First-principles data

Calculations on Mg substituting for Zr paired with C substituting for O in monoclinic zirconia (P2$_{1}$/c) (charge 0, spin 1, on the O site with 3 Zr at a mean 2.09 Å, about C1 symmetry, nucleus: Zr with 6 O at 2.04 to 2.32 Å and 1 C at 2.52 Å, 2.52 Å from the atom with the most spin) with DD-PBE0 on HSE06 geometries (remark: the isotropic part lacks core polarization) yield an axial hyperfine parameter b of ⁹¹Zr (defined by A∥ = a + 2b) of -5.12 MHz.